| crystal | symmetry | functional | remark | ω_max(Γ) [1/cm] |
|---|---|---|---|---|
| Mg3 Rh1 Sc2 | P4/mmm | r²SCAN | without LO-TO splitting | 262 |
| Ir1 Ni2 Pd1 Si2 | P4mm | r²SCAN | without LO-TO splitting | 444 |
| C1 Ge1 Si4 | P3m1 | PET-OMAD-S (machine-learned potential) | without LO-TO splitting | 734 |
| Ag4SnIn | P4/mmm | r²SCAN | without LO-TO splitting | 138 |